Calculated properties

Within r2SCAN+rVV10, Cs2KBP2 [R-3m] is found to have a formation energy of -0.5 eV per atom.

Within GGA-PBE, F6Mg2Zn [#136] is found to have a formation energy of -3.1 eV per atom.

Within r²SCAN, U3PtP3 [R3m] is found to have a formation energy of -1.2 eV per atom.

Within r²SCAN, CuF4K [#14] is found to have a formation energy of -2.2 eV per atom.

Zn2Ru5Se10S2 [Pca21] was studied in r²SCAN, where its formation energy equals -0.6 eV per atom.

Mn4CoIrGa2 [Pmn21] was studied in r²SCAN, where its formation energy equals -0.3 eV per atom.

AsCu4Pt5 [#2] was studied in r²SCAN, where its formation energy equals -0.2 eV per atom.

Within PBE+U, MgV2O4 [P21/c] is found to have a formation energy of -2.5 eV per atom.